Computed values

## ordered ZnS0.4Se0.2Te0.4 (I-4m2)
LDA results
Debye temperature from elastic constants: 263.6 K

## In2Ga2AsPSb2 (Pm)
PET-OMat-S+D3(BJ) (machine-learned potential) results
Debye temperature from elastic constants: 237.7 K

## TiSiC2 (P-4m2)
r²SCAN+rVV10 results
Debye temperature from elastic constants: 654.1 K

## CoPd2NiGe4 (Pm)
LDA results
Debye temperature from elastic constants: 363.7 K

## ordered Ga0.25In0.75As (Pmm2)
SevenNet-0 (machine-learned potential) results
Debye temperature from elastic constants: 210.0 K

## TaNbP2 (P-6m2)
GGA-PBE results
Debye temperature from elastic constants: 487.2 K

## Ge5Si7 (Cm)
Tersoff (force field) results
Debye temperature from elastic constants: 463.9 K

## Si3GeSn2 (Imm2)
MACE-MPA-0 (machine-learned potential) results
Debye temperature from elastic constants: 295.4 K